{"formula": "alpha-Al2O3", "sg": "R-3c", "case": "C on Al's site next to interstitial O, charge +1, C1 symmetry, local vibrational mode: the 4th highest of 4", "xc": "DFT-r2SCAN", "proportion of the vibrational mode's kinetic energy localised on the oxygen of the defect": 0.23, "fraction of the mode's kinetic energy on one O atom 1.38 Å from the defect C atom": 0.23, "fraction of the mode's kinetic energy on one O atom 1.42 Å from the defect C atom": 0.17, "fraction of the mode's kinetic energy on one O atom 1.41 Å from the defect C atom": 0.16, "fractional contribution to the kinetic energy of the mode from one oxygen atom located 1.47 Å from the defect oxygen": 0.07, "proportion of the vibrational mode's kinetic energy localised on the carbon of the defect": 0.06}
{"formula": "alpha-quartz SiO2", "sg": "P3221", "case": "Hf on Si's site next to interstitial H, charge -1, C1 symmetry, local vibrational mode: the 2nd highest of 4", "xc": "DFT-r2SCAN", "proportion of the vibrational mode's kinetic energy localised on the hydrogen of the defect": 0.90, "fraction of the mode's kinetic energy on one O atom 2.16 Å from the defect H atom": 0.04, "kinetic energy distribution (KED) fraction for one oxygen atom in the vicinity of the defect": 0.02, "angle between the c axis and the displacement of the defect H atom [°]": 71}
{"formula": "wurtzite GaN", "sg": "P6₃mc, No. 186", "case": "antisite nitrogen on the gallium sublattice, charge +2, Cs symmetry, local vibrational mode: the 3rd highest of 7", "xc": "DFT-r2SCAN", "kinetic energy distribution (KED) fraction of the mode for N at 1.41 Å from the defect N (higher-share atom of 2)": 0.30, "fraction of the mode's kinetic energy on an N atom 1.41 Å from the defect N (smaller fraction of 2 such atoms)": 0.29, "fractional contribution to the kinetic energy of the mode from one nitrogen atom located 1.30 Å from the defect nitrogen": 0.25, "proportion of the vibrational mode's kinetic energy localised on the nitrogen of the defect": 0.14}
{"formula": "diamond cubic Si", "sg": "Fd-3m", "case": "Be on Si's site, charge -2, Td symmetry, local vibrational mode: the only one, 3-fold degenerate", "xc": "DFT-r2SCAN", "proportion of the vibrational mode's kinetic energy localised on the beryllium of the defect": 0.78, "fraction of the mode's kinetic energy on a Si atom 2.21 Å from the defect's Be atom (largest fraction among 4 such atoms)": 0.05, "2nd highest kinetic energy distribution (KED) fraction among the 4 silicon atoms 2.21 Å from the defect's beryllium": 0.05, "kinetic energy fraction of the mode localised on the 3rd largest contributor of the 4 Si neighbours at 2.21 Å from the defect Be": 0.05, "fraction of the mode's kinetic energy on a Si atom 2.21 Å from the defect's Be atom (4th largest fraction among 4 such atoms)": 0.05}
{"formula": "4H-SiC", "sg": "P63mc", "case": "Al on Si's site next to B on Si's site, 4H polytype, charge -1, Cs symmetry, local vibrational mode: the 3rd highest of 3, mostly of atoms other than the defect's B, in a phonon gap", "xc": "DFT-r2SCAN", "squared amplitude of the normalized mass-weighted eigenvector on a C atom 1.60 Å from the defect B": 0.45, "squared amplitude of the normalized mass-weighted eigenvector on a C atom 1.66 Å from the defect B": 0.12, "squared amplitude of the normalized mass-weighted eigenvector on a C atom 1.67 Å from the defect B": 0.11, "kinetic energy distribution (KED) fraction for one aluminum atom in the vicinity of the defect": 0.03}
{"formula": "baddeleyite-type HfO₂", "case": "nitrogen–tantalum complex (Nᵢ–Ta_{Hf}), charge 0, at a 3-fold site of O, C1 symmetry, local vibrational mode: the only one, mainly a stretch of O-N", "xc": "DFT-r2SCAN", "proportion of the vibrational mode's kinetic energy localised on the nitrogen of the defect": 0.57, "fraction of the mode's kinetic energy on one O atom 1.49 Å from the defect N atom": 0.38}
{"formula": "bixbyite In2O3", "sg": "Ia-3", "case": "Al on In's site next to C on O's site, charge +4, C1 symmetry, local vibrational mode: the highest of 7 found about its light atoms, mainly a stretch of O-C", "xc": "DFT-r2SCAN", "remark": "further local modes may be missing", "proportion of the vibrational mode's kinetic energy localised on the carbon of the defect": 0.62, "proportion of the vibrational mode's kinetic energy carried by an O neighbour 1.28 Å away from the C of the defect (greater share of 2 such neighbours)": 0.34, "fraction of the mode's kinetic energy on an O atom 1.28 Å from the defect's C (smaller fraction of 2 such atoms)": 0.03, "vibration angle of the defect's C atom from a ⟨111⟩ direction [°]": 23}